Simulation summary

With HSE06, we obtain for tetragonal Cl1 Ga1 H1 (I4/mmm) a calculated band gap Eg of 4.0 eV.